DFT results

Within band alignment (HSE06, as a correction to r²SCAN), the (0 2 1) facet of lead titanium oxide PbTiO3 (Pbam) (remark: about 0.3 eV less on a face of like energy; the crystal distorts in a learned potential) is found to have a barrier for holes from GaAs by HSE06 of 1.38 eV.